We ran r2SCAN+rVV10 on a vacuum-separated Hf0.5Zr0.5O2 (-111) slab containing 6 cation layers and constructed from the monoclinic structure (space group P21/c) (Hf and Zr in alternate planes, with 2 H2O taken up on each face, doped with 1 Sr for Hf and 1 O vacancy per 44 Å² cell, dopants in the outermost cation layer at the face with the higher vacuum level before doping) (remark: not checked against measurements) and found that its solution energy relative to rock-salt SrO and monoclinic HfO2 is -0.573 eV per Sr.